Calculated properties

With transition-state theory on r²SCAN on r²SCAN+rVV10 geometries, we obtain for one Ar atom in densified amorphous SiO₂ network (remark: not checked against measurements; the glass is a bond-switching model; uncertain by an order of magnitude or more; a real film may be far more permeable) a log10 of the permeation coefficient in mol/(m·s·Pa) (low-pressure limit, 25 °C, median of 5 cells) of -56.6, a log10 of the permeation coefficient in mol/(m·s·Pa) (low-pressure limit, 200 °C, median of 5 cells) of -41.0, a log10 of the permeation coefficient in mol/(m·s·Pa) (low-pressure limit, 400 °C, median of 5 cells) of -33.1 and a log10 of the permeation coefficient in mol/(m·s·Pa) (low-pressure limit, 900 °C, median of 5 cells) of -25.0.
Calculations on one HCl molecule in hydrogenated amorphous silicon carbonitride (SiCN:H) with 39% H (modelled as Si36N22C28H54) (at one cell's bottleneck, centred 0.97 Å from the nearest atom of the undisturbed glass, closest contact H to H 1.86 Å) with transition-state theory on r²SCAN+rVV10 (remark: not checked against measurements; the glass is a bond-switching model; for the intact gas, which may also react with the glass; the gas reacts beyond the saddle; one of the path's saddles is unconfirmed, so the barrier may be too low; the top is approximate, as no saddle converged; uncertain by an order of magnitude or more; a real film may be far more permeable) yield a log₁₀[P/(mol m⁻¹ s⁻¹ Pa⁻¹)] (that cell, dilute gas, 200 °C) of -22.6 and a log₁₀[P/(mol m⁻¹ s⁻¹ Pa⁻¹)] (that cell, dilute gas, 400 °C) of -20.2.
Calculations on one Kr atom in hydrogen-free a-SiOC containing 9 at.% carbon (Si₄₂C₁₀O₆₄ cell) with transition-state theory on PBE0-D3(BJ) on r²SCAN+rVV10 geometries (remark: not checked against measurements; the glass is a bond-switching model; may hold only below about 10^4 Pa; uncertain by an order of magnitude or more; a real film may be far more permeable) yield a log10 of the permeation coefficient in mol/(m·s·Pa) (low-pressure limit, 25 °C, median of 5 cells) of -36.6.
Calculations on one CO molecule in Si₃₂P₄O₇₄ supercell representing PSG with Si/P = 8 with transition-state theory on r²SCAN+rVV10 (remark: not checked against measurements; the glass is a bond-switching model; uncertain by an order of magnitude or more; a real film may be far more permeable; in some cells what the saddle joins is unconfirmed, or the top is approximate, as no saddle converged) yield a log10 of the permeation coefficient in mol/(m·s·Pa) (low-pressure limit, 25 °C, median of 5 cells) of -28.6, a log10 of the permeation coefficient in mol/(m·s·Pa) (low-pressure limit, 200 °C, median of 5 cells) of -23.8, a log10 of the permeation coefficient in mol/(m·s·Pa) (low-pressure limit, 400 °C, median of 5 cells) of -21.3 and a log10 of the permeation coefficient in mol/(m·s·Pa) (low-pressure limit, 900 °C, median of 5 cells) of -18.7.
With transition-state theory on r²SCAN+rVV10, we obtain for one Ne atom in vitreous AlN (bottleneck geometry for a single cell: centre to nearest atom of the empty glass 1.32 Å, ring composition 5 Al and 5 N, shortest guest–glass separation Ne···N 2.22 Å) (remark: not checked against measurements; a learned potential made the glass; bonds of the glass change; uncertain by an order of magnitude or more; a real film may be far more permeable) a log₁₀[P/(mol m⁻¹ s⁻¹ Pa⁻¹)] (that cell, dilute gas, 25 °C) of -77.1, a log₁₀[P/(mol m⁻¹ s⁻¹ Pa⁻¹)] (that cell, dilute gas, 200 °C) of -53.8 and a log₁₀[P/(mol m⁻¹ s⁻¹ Pa⁻¹)] (that cell, dilute gas, 400 °C) of -42.0.
Calculations on one HCl molecule in methyl-terminated OSG (SiCOH) with Me/Si ≈ 0.67 (Si₂₇C₁₈O₄₅H₅₄ cell) (in the limiting constriction of one cell, whose centre lies 2.34 Å from the nearest atom of the undistorted network, shortest contact 1.97 Å for H···H) with transition-state theory on r²SCAN+rVV10 (remark: not checked against measurements; the glass is a bond-switching model; may hold only below about 10^5 Pa; one of the path's saddles is unconfirmed, so the barrier may be too low; a lower path may be missing; the top is approximate, as no saddle converged; uncertain by an order of magnitude or more; a real film may be far more permeable) yield a log₁₀[P/(mol m⁻¹ s⁻¹ Pa⁻¹)] (that cell, dilute gas, 25 °C) of -13.5.
Calculations on one NH3 molecule in organosilicate glass (SiCOH) with one methyl group to three Si (modelled as Si30C10O55H30) (at one cell's bottleneck, centred 2.13 Å from the nearest atom of the undisturbed glass, closest contact H to O 1.85 Å) with transition-state theory on r²SCAN+rVV10 (remark: not checked against measurements; the glass is a bond-switching model; what the saddle joins is unconfirmed; a lower path may be missing; the top is approximate, as no saddle converged; uncertain by an order of magnitude or more; a real film may be far more permeable) yield a log₁₀[P/(mol m⁻¹ s⁻¹ Pa⁻¹)] (that cell, dilute gas, 200 °C) of -17.0 and a log₁₀[P/(mol m⁻¹ s⁻¹ Pa⁻¹)] (that cell, dilute gas, 400 °C) of -16.4.
Calculations on one NH3 molecule in amorphous sp²-BN with transition-state theory on PBE0-D3(BJ) on r²SCAN+rVV10 geometries (remark: not checked against measurements; the glass is a bond-switching model; may hold only below about 10^-11 Pa; for the intact gas, which may also react with the glass; uncertain by an order of magnitude or more; a real film may be far more permeable; in some cells a lower path may be missing, or the barrier is only a lower bound for its path, or one of the path's saddles is unconfirmed, so the barrier may be too low) yield a log10 of the permeation coefficient in mol/(m·s·Pa) (low-pressure limit, 25 °C, median of 5 cells) of -57.7.
Calculations on one Xe atom in borophosphosilicate glass with three B and two P to 14 Si (modelled as Si28B6P4O75) (at one cell's bottleneck, in a ring of 7 Si, 1 B, 3 P and 11 O atoms, centred 2.22 Å from the nearest atom of the undisturbed glass, closest contact Xe to O 2.84 Å) with transition-state theory on r²SCAN+rVV10 (remark: not checked against measurements; the glass is a bond-switching model; uncertain by an order of magnitude or more; a real film may be far more permeable) yield a log₁₀[P/(mol m⁻¹ s⁻¹ Pa⁻¹)] (that cell, dilute gas, 25 °C) of -40.6, a log₁₀[P/(mol m⁻¹ s⁻¹ Pa⁻¹)] (that cell, dilute gas, 200 °C) of -30.8, a log₁₀[P/(mol m⁻¹ s⁻¹ Pa⁻¹)] (that cell, dilute gas, 400 °C) of -25.8 and a log₁₀[P/(mol m⁻¹ s⁻¹ Pa⁻¹)] (that cell, dilute gas, 900 °C) of -20.7.
With transition-state theory on r²SCAN+rVV10, we obtain for one Kr atom in vitreous Al₂O₃ (remark: not checked against measurements; a learned potential made the glass; uncertain by an order of magnitude or more; a real film may be far more permeable; in some cells the gas only turns or shifts at the saddle, or one of the path's saddles is unconfirmed, so the barrier may be too low, or a lower path may be missing, or the top is approximate, as no saddle converged) a log10 of the permeation coefficient in mol/(m·s·Pa) (low-pressure limit, 25 °C, median of 5 cells) of -123.0, a log10 of the permeation coefficient in mol/(m·s·Pa) (low-pressure limit, 200 °C, median of 5 cells) of -82.8 and a log10 of the permeation coefficient in mol/(m·s·Pa) (low-pressure limit, 400 °C, median of 5 cells) of -62.4.
With transition-state theory on r²SCAN+rVV10, we obtain for one He atom in vitreous Ga₂O₃ (bottleneck geometry for a single cell: centre to nearest atom of the empty glass 1.52 Å, ring composition 5 Ga and 5 O, shortest guest–glass separation He···O 1.98 Å) (remark: not checked against measurements; a learned potential made the glass; uncertain by an order of magnitude or more; a real film may be far more permeable) a log₁₀[P/(mol m⁻¹ s⁻¹ Pa⁻¹)] (that cell, dilute gas, 25 °C) of -44.4, a log₁₀[P/(mol m⁻¹ s⁻¹ Pa⁻¹)] (that cell, dilute gas, 200 °C) of -32.9 and a log₁₀[P/(mol m⁻¹ s⁻¹ Pa⁻¹)] (that cell, dilute gas, 400 °C) of -27.0.
Calculations on one N2 molecule in vitreous Ta₂O₅ with transition-state theory on r²SCAN on r²SCAN+rVV10 geometries (remark: not checked against measurements; a learned potential made the glass; uncertain by an order of magnitude or more; a real film may be far more permeable; in some cells a lower path may be missing, or what the saddle joins is unconfirmed, or the top is approximate, as no saddle converged) yield a log10 of the permeation coefficient in mol/(m·s·Pa) (low-pressure limit, 25 °C, median of 5 cells) of -66.5, a log10 of the permeation coefficient in mol/(m·s·Pa) (low-pressure limit, 200 °C, median of 5 cells) of -47.7 and a log10 of the permeation coefficient in mol/(m·s·Pa) (low-pressure limit, 400 °C, median of 5 cells) of -38.0.